(11-20)-oriented CoCu surface in P-6m2, #187, 4.9 Å thick / PBE / density of states within about 0.2 eV of the Fermi energy: 1.025 states/eV per atom / spin polarization near E_F: -68.81 % / highest spin moment of any atom: 1.879 Bohr magnetons
zirconium mononitride (ZrN) in P63/mmc, #194, B_i⁰ defect, 36-atom supercell, N-rich conditions / PET-OMat-S (machine-learned potential) / E_form: 4.39 eV
GeSi3 in Cmcm / r2SCAN / volume per atom: 20.7 Å3/atom
ordered Sc0.5In0.5N in P3m1, #156, N_i⁰ defect, vs. pure elements, 36 atoms/cell / LDA (remark: doubtful: it includes the strain energy of another functional's geometry) / E_form: 1.68 eV
ordered Ge2.5Si0.5N4 in I-4, #82, Sb_Ge defect (site 1 of 2), 1 out of 10 / PBEsol / computed largest energy gap near the Fermi level: 1.157 eV / computed E_gap (HOMO-LUMO): 0.000 eV
Nb5Se4 in I4/m, neutral Nb vacancy (7-fold site), 27-atom cell / PBEsol / density of states within about 0.4 eV of the Fermi energy: 0.459 states/eV per atom
HgIn in R-3m, #166, V_Hg⁰ defect, 32-atom host supercell / LAK / density of states within about 0.4 eV of the Fermi energy: 0.422 states/eV per atom
Ga2Al2N3P in P3m1, #156, Se_P defect, 1 out of 4 / LDA (remark: doubtful: it includes the strain energy of another functional's geometry) / ΔE_sub: 0.37 eV
Bi2Sb2S3Se3 in Cm, #8 / PBE+D3(BJ) / a: 6.948 angstrom / lattice parameter b: 4.012 angstrom / c: 18.70 angstrom
Ge2SiN4 in I-42d, #122 / HSE06@PBE / computed largest energy gap near the Fermi level: 3.826 eV / computed E_gap (HOMO-LUMO): 3.826 eV
(010)-oriented TiIrSi2 surface in P21/m, #11, 4.0 Å thick / PBEsol / average distance from each atom to its closest neighbor: 2.484 angstrom / slab thickness between the outermost nuclei: 2.611 angstrom / minimum distance between any two atoms: 2.434 angstrom
GaAl2As3, (100) film, about 8 Å thick ({110} on the underlying cubic axes) / PBEsol / VBM depth below vacuum: 5.18 eV
titanium orthosilicate (TiSiO4) in Cmmm, #65 / PBE / electron band mass: 0.85 m₀
Ba3PbS2O10 in Cm, #8 / PW91 / electron band mass: 1.35 m₀
Cd5HgSe5Te in P3m1, #156, V_Cd⁰ defect (site 1 of 5), 36-atom host supercell / LDA / computed E_gap (HOMO-LUMO): 0.000 eV
ordered Cd0.2Zn0.8S in Cm, #8, V_Zn⁰ defect (site 1 of 4), 30-atom host supercell / vdW-DF-cx (remark: doubtful: the moment doesn't fit the electron count, so bands are partly filled on this k-mesh) / net spin magnetisation per cell: 0.814 Bohr magnetons / highest spin moment of any atom: 0.133 Bohr magnetons
CdBi2O6 in Pmn21, #31 / r2SCAN / formation energy per atom: -0.92 eV atom⁻¹
beta-Ag2Te in P21/c, (010) surface, 6.8 Å film / PBE / γ_surf: 0.15 J/m2
InS in C2/m, sheet, 5 layers / LDA / VBM depth below vacuum: 5.70 eV
RbLuOS in R3m, #160, V_Lu⁰ defect, 28-atom host supercell / PBE / average nearest-neighbor outward relaxation at the defect site: 0.590 angstrom / greatest distance moved by any host atom: 0.595 angstrom
ordered Ge0.1Si0.9 in I-4, #82, Bi_Ge defect, 1 out of 4 / PBEsol / a: 8.678 angstrom / c: 5.481 angstrom / average bond length at the dopant site (4 nearest neighbors): 2.652 angstrom / relative change in volume per atom: 1.298 %
GaAl2B5N8 in Pm / PBEsol / polycrystalline shear wave velocity: 6.658 km s⁻¹ / Θ_D (elastic): 1115 K
α-dicobalt silicide / PBE / net spin moment: 0.19 Bohr magnetons per atom
Sc3In2Ga3BAl3N12 in P3, #143 / PET-OMat-S (machine-learned potential) / bulk modulus K: 159 GPa
(11-20)-oriented ordered Ga0.5Al0.5P surface in P3m1, #156, 5.8 Å thick / CHGNet 0.3.0 (machine-learned potential) / γ_surf: 0.49 J/m2
In5P3As2 in Imm2 / PBE / a: 4.269 angstrom / lattice parameter b: 21.36 angstrom / c: 6.030 angstrom / ρ: 4.934 g/cc / average distance from each atom to its closest neighbor: 2.593 angstrom / minimum distance between any two atoms: 2.576 angstrom
(110)-oriented cubic double perovskite Ba2CaOsO6 surface, 6.0 Å thick / PBE / average distance from each atom to its closest neighbor: 2.120 angstrom / slab thickness between the outermost nuclei: 5.070 angstrom / minimum distance between any two atoms: 1.813 angstrom
lead dibromide (PbBr2), Sb_Pb defect in a sheet, with 11.1% antimony / HSE06 / electron affinity χ: 4.21 eV
(001)-oriented triclinic ruthenium tetraphosphide surface, 18.6 Å thick / HSE06@PBE / VBM depth below vacuum: 5.50 eV
Al3NAs2 in I-4m2, (100) surface, 7.5 Å film / revTPSS / VBM depth below vacuum: 4.74 eV
ordered InSe0.5S0.5 in P3m1, #156, Bi_Se defect (site 1 of 4), with 8.33% bismuth / PBE+D3(BJ) / a: 3.952 angstrom / c: 33.35 angstrom / average bond length at the dopant site (3 nearest neighbors): 2.927 angstrom / relative change in volume per atom: 1.031 %
IGZO (InGaZnO4) in Cm, #8 / PBEsol / volume per atom: 11.7 Å3/atom